Computed values

crystal; symmetry; theory; remark; result
Bi4Se3(0001) on top of tetragonal GeO2(100); -; r²SCAN+rVV10; -; "shortest interatomic distance across the interface 2.95 Å; interface dipole (ID) -1.29 eV"
MoNb electrode on a-HfSiO4; -; r2SCAN meta-GGA; a learned potential made the glass; "work function of the separated electrode 3.82 eV; work of adhesion Wad for rigid separation 1.68 J/m²"
MgHgSe2; Pmn21, #31; r2SCAN meta-GGA; -; total magnetic moment per atom 0.00 μB per atom
WS2(0001) contacted by Ti2GaC(0001); -; r²SCAN+rVV10 with HSE06 band edges; this method failed a lab check: a barrier's change between two metals on one substrate; "ΦBn 0.495 eV; ΦBp 1.01 eV"